Computed values

vdW-DF-cx gives the point defect Sc_Sn in hexagonal SnMoS4 (P-6m2, #187) (doped at 1 in 4, biaxially strained by -2% in the (0001) plane) a calculated gap between filled and empty levels of 0.000 eV. DFT (r2SCAN) predicts that monoclinic ordered Ge0.9375Si0.0625 (Pm, #6) has a calculated gap between filled and empty levels of 0.098 eV. DFT (r2SCAN) predicts that As substituting for Se in Hg4Te3Se (P-43m) (1 in 4) has a calculated gap between filled and empty levels of 0.000 eV. DFT-LDA predicts that the point defect V_Si⁰ (site 2 of 3) in triclinic ordered Sn0.25Si0.25Ge0.5 (P1, #1) (24-atom supercell) has a calculated gap between filled and empty levels of 0.000 eV. PW91 gives a neutral Zn vacancy (site 3 of 3) in HgZnSe2 (P3m1) (36-atom cell) a calculated gap between filled and empty levels of 0.000 eV. RPBE gives Ga substituting for Zn (next to 3 S and 1 Te) in Zn2STe (R3m) (25% Ga) a calculated gap between filled and empty levels of 0.000 eV. DFT (PBEsol) predicts that the point defect Mg_S⁰ (next to 6 Mg) in monoclinic Mg5ZnS6 (C2/m, #12) (24-atom supercell) has a calculated gap between filled and empty levels of 0.000 eV. hybrid DFT (HSE06) gives SnGe (P3m1) (under +1% of biaxial strain in the (0001) plane) a calculated gap between filled and empty levels of 0.000 eV. r2SCAN0 predicts that the point defect Sn_P (site 2 of 5) in monoclinic ordered Ga0.5Al0.5P0.625As0.375 (Cm, #8) (substitution level 1/10) has a calculated gap between filled and empty levels of 0.000 eV. DFT (PBEsol) gives Ge substituting for Sb (next to 1 Ga and 3 In) in In2Ga3As3Sb2 (P1) (1 in 6) a calculated gap between filled and empty levels of 0.000 eV. PBE0 gives the point defect Mo_Sb in rhombohedral NaLiSbNbO6 (R3, #146) (substitution level 1/4) a calculated gap between filled and empty levels of 2.332 eV, a net spin moment of the cell of 1 μB and a largest spin moment on one atom of 0.436 μB. DFT (PBEsol) gives the point defect Sb_Co in stannite-type copper cobalt tin sulfide (substitution level 1/4) (remark: doubtful: the moment doesn't fit the electron count, so bands are partly filled on this k-mesh) a calculated gap between filled and empty levels of 0.000 eV.